Calculated properties

MACE-MPA-0 (machine-learned potential) run on Li₆O₂ClBr [P4/mmm], biaxial ε∥ = -1%, (001) plane finished: energy relative to the unstrained cell = 0.868 meV/atom, mean in-plane stress, positive in tension = -1.136 GPa
MACE-MPA-0 (machine-learned potential) run on Bi₂MnFeO₆ [R3], +2% biaxial (0001) strain at constant perpendicular cell length finished: energy relative to the unstrained cell = 6.495 meV/atom, mean in-plane stress, positive in tension = 4.047 GPa
r²SCAN run on zinc-blende CdSe [F4̄3m], uniaxial strain ∥ [001]: +3% finished: energy relative to the unstrained cell = 2.008 meV/atom, uniaxial stress, positive in tension = 0.812 GPa
GFN1-xTB (tight binding) run on willemite-II Si₃N₄ [I4̄3d], [001]–[110] shear strain: +3.38% finished: energy relative to the unstrained cell = 4.848 meV/atom, shear stress = 4.417 GPa
PBE run on Cd₅SSe₂Te₂ [R3m], biaxial ε∥ = -3%, (0001) plane finished: energy relative to the unstrained cell = 14.29 meV/atom, mean in-plane stress, positive in tension = -2.321 GPa
MACE-MPA-0 (machine-learned potential) run on Sn5Ge11 [Pmm2], +1.5% biaxial strain in the (010) plane finished: energy relative to the unstrained cell = 3.423 meV/atom, mean in-plane stress, positive in tension = 1.346 GPa
PET-OMat-S (machine-learned potential) run on TaW2Mo2 [C2/m], +0.8% biaxial strain in the (001) plane finished: energy relative to the unstrained cell = 2.365 meV/atom, mean in-plane stress, positive in tension = 2.927 GPa
PBE run on CdF2, sheet, +1.6% uniaxial strain along a shortest lattice vector finished: energy relative to the unstrained cell = 0.797 meV/atom, uniaxial stress, positive in tension = 0.578 N/m